DFT results

Calculations on monoclinic WMoS₂Te₂ (Cm, no. 8) (+0.75% (100) biaxial strain) with r2SCAN+D3(BJ) yield a d_max from W to its first coordination shell of 2.389 Å and an out-of-plane strain ε_⊥ for the (100) orientation of -0.520 %.
With DFT-PBEsol, we obtain for ZrMoSiGe (Pmmm) (at 6 GPa) an average volume per atom of 15.6 Å³/atom.
Calculations on hexagonal ZnIn₂S₄ (P6₃mc, no. 186) (ε = -3% along [11̄00], all other strain components zero) with PBE+D3(BJ) yield an average distance from each atom to its closest neighbor of 2.424 Å, a shortest S–X distance (X in the first shell) of 2.278 Å and a d_max from S to its first coordination shell of 2.701 Å.
Calculations on triclinic Al₂TaNbN₄O₂ (P1, no. 1) (+2% (001) biaxial strain) with HSE06@PBE yield a theoretical E_gap of 4.20 eV.
Calculations on tetragonal Ba₂HfZrO₆ (P4/mmm, no. 123) (-2.4% (110) biaxial strain, out-of-plane dimension fixed) with SCAN yield an electron band mass of 0.49 m0.
With DFT-PBE, we obtain for orthorhombic Cu₃PSb (Pmm2, no. 25) (lattice fixed to that of Cu₃PAs) an electronic DOS in a window of about ±0.2 eV centered on the Fermi energy of 0.474 states/eV per atom.
With DFT-PBE, we obtain for InLiO (C2/m) (at 4 GPa) an electronic DOS in a window of about ±0.4 eV centered on the Fermi energy of 0.134 states/eV per atom.
With PET-OMat-S (machine-learned potential), we obtain for monoclinic ordered Sn₀.₅Si₀.₁₂₅Ge₀.₃₇₅ (Pm, no. 6) a ΔE_f of 0.10 eV per atom.
Calculations on rhombohedral LaLuO₃ (R3̄c, no. 167) with PW91 yield an average volume per atom of 15.1 Å³/atom.
Calculations on orthorhombic TaNbO₅ (Pmn2₁, no. 31) (+2.4% (001) biaxial strain) with DFT-PBE yield an a-axis lattice constant of 3.953 Å, a lattice parameter b of 4.045 Å, a c-axis length of 12.81 Å, a mass density of 5.736 g/cm^3, an average distance from each atom to its closest neighbor of 1.883 Å and a shortest Ta–X distance (X in the first shell) of 1.828 Å.
Calculations on hexagonal NbN (P6₃mc, no. 186) with DFT-r2SCAN (remark: doubtful: it includes the strain energy of another functional's geometry) yield a total-energy difference E − E_P63/mmc of 407.3 meV atom⁻¹.
Calculations on monoclinic Au₂CuSn₃ (Cm, no. 8) with DFT (LDA) (remark: doubtful: it includes the strain energy of another functional's geometry) yield a ΔE_f of -0.06 eV per atom.